DFT results

Formula; System; Method; Remark; Atoms-in-molecules (AIM) Bader charge of Cd [e]; Combined Bader charge of the ligands [e]; Δz of the Cd atom (positive outward) [Å]; Shortest Cd-surface bond distance, d_min [Å]; Number of remaining Cd–surface bonds
CdF₂(111) surface; top Cd atom (originally bonded to 7 F) carrying 2 OCH3 (the surface has 2 F fewer), simulation cell with a 1.50 nm² cross-section parallel to the surface; r²SCAN+rVV10; a state may be metastable; 1.47; -1.27; 0.02; 2.33; 5